Task: estimate the ωB97M-V/C-PCM//B3LYP-D4 result for the aqueous cleavage of the Si-As bond of SiH2(OH)-AsH2 (a cluster model of arsenic-doped silicon) by HF with H3O⁺ (with 3 extra water molecules treated explicitly, 1 mol L⁻¹ preassembled etchant, via an associative pathway) (remark: this method missed its lab check).
Answer: ΔG‡ of TS4 (Si–As bond scission) measured from the separated reactants at 25 °C 46.9 kJ mol⁻¹ and Gibbs energy ΔG of the post-reactive complex relative to the reactants at infinite separation (25 °C) -61.5 kJ mol⁻¹

Q: What does PBEsol on r²SCAN geometries give for one Ni interstitial in hydrogenated amorphous silicon carbide, a-SiC:H, at 42% H (mean of per-cell minimum-energy sites) (remark: not checked against measurements; the glass is a bond-switching model)?
A: The (0/-) charge transition level above the VBM is 2.06 eV.

Task: estimate the HSE06 on r²SCAN+rVV10 geometries result for the antipolar Pbca phase of Hf0.5Zr0.5O2 with 3.12% of anion sites occupied by N and 1.56% of O sites left vacant for charge compensation (lattice-matched to the polar phase's (111) plane under -2% biaxial strain, own minimum-energy orientation, cation disorder from a single Hf16Zr16O61N2 SQS) (remark: not checked against measurements).
Answer: calculated bandgap energy (counting any defect levels) 4.70 eV

Q: What does r²SCAN give for an O atom (bonded to 1 In, 1 Ga and 1 Zn; 2.87 Å from the defect) at an O vacancy (charge 0; the missing O was bonded to 2 In, 1 Ga and 1 Zn; nearest metals In at 2.3 Å, In at 2.4 Å, Zn at 2.5 Å, Ga at 3.0 Å and Zn at 3.2 Å) in amorphous indium gallium zinc oxide with an atomic ratio of In:Ga:Zn = 2:1:3 (remark: such values missed their lab check; a learned potential made the glass)?
A: The ¹⁷O quadrupole coupling constant (C_Q) is 5.08 MHz and the asymmetry ηQ of the quadrupole coupling tensor is 0.57.

Task: estimate the r²SCAN on HSE06 geometries result for the H_i-Ti_Al complex in AlN (charge +1, spin 1/2, about Cs symmetry, nucleus: Al with 4 N at 1.87 to 1.89 Å, 3.16 Å from the atom with the most spin, mean of 2 alike) (remark: this charge is never the stable one; the isotropic part lacks core polarization).
Answer: isotropic component of the aluminum-27 hyperfine interaction 13.5 MHz and b(²⁷Al) = (A∥ − A_iso)/2 1.04 MHz

Task: estimate the rev-vdW-DF2 result for RuO4 on bare CoSi2(111) terminated by a Si-Co-Si trilayer (coverage 0.91 per nm², reacted: split into RuO3 (on Co and Si) and O (on Co and Si), 1 Ru-O bond opened) (remark: not checked against measurements; other products may be lower).
Answer: reaction energy for chemisorption from the gas, with reaction at the surface (negative = exothermic) -7.21 eV

Q: What does harmonic transition-state theory on RPBE//rev-vdW-DF2 give for the reaction Rh(cod)(Cp)* → Rh(cyclo[CH2CH2CHCHCH2CHCHCH])(Cp)* + H* on Rh(211) precovered with 7.9 NH per nm² (1.78 nm² cell, cod: 1,5-cyclooctadiene) (remark: may be too fast, as any rise to the separated fragments isn't counted; the reactant is unbound in this method, so this means little)?
A: The log10(kf/s⁻¹) at 200 °C is -3.0, the log10(kf/s⁻¹) at 300 °C is -0.2 and the log10(kf/s⁻¹) at 400 °C is 1.7.

Q: What does RPBE//r²SCAN+rVV10 give for the reaction N-H* + SiH2(NEt2)2 → N-SiH2(NEt2)* + HNEt2 (first ligand exchange) on TiN(111) capped by a complete NH layer occupying the next N layer's sites (A = 0.93 nm² per surface cell) (remark: not checked against measurements; the by-product is still bonded)?
A: The reaction energy from separated reactants to adsorbed products, before desorption is 1.97 eV and the energy required to desorb the gaseous product is -0.96 eV.

Q: What does a mean-field microkinetic model on rev-vdW-DF2 (worse than guessing on published processes) give for thermally activated (plasma-free) ALD of Al3Sc on Al3Sc(111) exposing both Al and Sc, half-cycles in the order ScBr3, AlH(CH3)2 (doses: 10 Pa for 2 s then 100 Pa for 10 s, with 5 s purges) (remark: this model missed its lab check; saturation is unsure, as dense layers rebuild the surface; the cycles deposit an excess of the co-reactant's metal, with solid C favoured; the co-reactant alone keeps depositing its own metal; not yet steady)?
A: The net GPC (Al, 400 °C) is 15 atoms/nm².

Q: What does GGA-PBEsol give for an uncharged 180° domain wall in an NbOI2-type monolayer of NbOClI (Cl above, I below) (started within a pair of chains, two walls per 4 cells) (remark: not checked against measurements; the wall may be at a saddle, and functionals differ widely)?
A: The wall line energy γDW (negative values indicate a preference for stripes) is 0.05 meV/Å, the DW width, steepest-gradient estimate between rows is 3.1 Å and the polar displacement ratio u_max/u0 (peak between walls over uniform layer) is 0.99.

Task: estimate the HSE result for interstitial H next to interstitial O in bixbyite In2O3 [Ia-3] (net spin 1 μB at charge 0 and 0 μB at charge -1) (remark: one charge is never the lowest (negative U); the host also self-traps holes; such barriers missed their lab check, and real ones can be far lower).
Answer: Marcus hole-capture barrier, q = -1 0.03 eV

Task: estimate the PBEsol ΔSCF on HSE06 geometries result for an Al atom (bonded to 4 O at 1.86 to 2.08 Å; 1.6 Å from the defect's centre; 4.1 Å into the amorphous Al2O3 from the interface at the Ga face (0001) of Al0.25Ga0.75N) at an O vacancy (charge 0; 3.6 Å into the amorphous Al2O3 from the interface at the Ga face (0001) of Al0.25Ga0.75N) in a stack of Al2O3/Al0.25Ga0.75N(0001) stack (remark: atoms' shifts narrowly missed their lab check; one small model of the interface; the glass has partly ordered; the frozen core made Al's shifts 12% off in test molecules).
Answer: Al 2p binding energy shift with respect to the same atom without the defect -0.78 eV, initial-state part of the defect-induced Al 2p BE shift (same atom, with vs. without the defect) -0.09 eV and contribution of final-state screening to the aluminum 2p XPS shift compared with the same atom without the defect -0.69 eV